| Compound | Symmetry | Case | Functional | Remark | Calculated band gap [eV] | lab value |
|---|---|---|---|---|---|---|
| α-Sr3P2O8 | R-3m | +2% uniaxial strain along [11-20] | LAK | - | 6.41 | - |
| BN | P63/mmc | starting from the NiAs-type structure | PBE0@PBE | - | 3.33 | BN (hexagonal, P63/mmc): band gap = 5.95 eV (single crystal, direct, estimated from experiment) |
| Mg2SiO4 | I4/mmm | - | HSE06@PBE | - | 5.27 | Mg2SiO4 (forsterite, Pnma): band gap = 8.7 eV (300 K, normal-incidence specular reflectance) |
| CdSnSTe | R3m | - | SCAN | - | 0.00 | - |
| iron zirconium oxide (FeZrO3) | R-3 | using the MnZrO3 cell parameters | PBEsol | doubtful: the gap is so narrow that the bands may be crossed or inverted | 0.08 | - |
| NbSiC2 | P3m1 | -1% biaxial strain in the (0001) plane | PBE | - | 0.00 | - |
| SnSi3CGe3 | Pmm2 | (001) plane strained biaxially by -3.6% | PBEsol | - | 0.00 | - |
| ordered Si0.5Sn0.5 | Pmma | (001) plane strained biaxially by +1.5% | RPBE | - | 0.00 | - |
| HfSSe | P3m1 | - | HSE06 | - | 1.31 | - |
| lutetium yttrium scandium oxide (Lu2YSc3O9) | P3m1 | using the La2YSc3O9 cell parameters | HSE06 | - | 4.82 | - |
| sodium platinum chloride (Na2PtCl6) | Fm-3m | - | GW (G₀W₀@PBE) | - | 3.76 | - |
| indium nitride (InN) | - | (11-20) plane strained biaxially by -2.4% | WC | - | 0.00 | unstrained InN (P63mc): band gap = 0.7 eV (approximate) |